DFT results

We ran r²SCAN on Cu1 Zr3 (space group P4/mmm) and found that its electronic density of states near the Fermi level (within about 0.2 eV) is 0.791 states/eV per atom, its intraband plasma frequency ωp (isotropic average) is 3.446 eV and its orientationally averaged ρλ figure of merit is 16.64 10⁻¹⁶ Ω m².
When Ca1 La1 Mg4 (space group Immm) is calculated with vdW-DF2, the electronic density of states near the Fermi level (within about 0.2 eV) is 1.027 states/eV per atom.
We ran HSEsol on Al1 Cu3 (space group Pmm2) and found that its electronic density of states near the Fermi level (within about 0.2 eV) is 0.240 states/eV per atom and its ⟨vF⟩ is 10.10 10⁵ m/s.
When La1 Pt2 Y1 (space group Amm2) is calculated with HISS, the electronic density of states near the Fermi level (within about 0.2 eV) is 0.531 states/eV per atom and the ⟨vF⟩ is 5.572 10⁵ m/s.
When Mn2CdGe (space group I4mm) is calculated with HSE12s (remark: doubtful: the cells may be in different spin or electronic states, so their differences needn't come from the stated change), the electronic density of states near the Fermi level (within about 0.2 eV) is 0.174 states/eV per atom and the ⟨vF⟩ is 3.056 10⁵ m/s.
When S1 Se1 Te2 Zr2 (space group P3m1) (P = 1.5 GPa) is calculated with rVV10, the electronic density of states near the Fermi level (within about 0.2 eV) is 0.255 states/eV per atom.
We ran MS2 on Al2 Ba1 Cu1 (space group R-3m) (with the lattice vectors of BaPtAl2) and found that its electronic density of states near the Fermi level (within about 0.2 eV) is 0.772 states/eV per atom and its ⟨vF⟩ is 4.144 10⁵ m/s.
We ran LAK on Au2 Ba1 Y1 (space group P4/mmm) (with the lattice vectors of BaCaAu2) (remark: doubtful) and found that its electronic density of states near the Fermi level (within about 0.2 eV) is 0.780 states/eV per atom and its ⟨vF⟩ is 4.721 10⁵ m/s.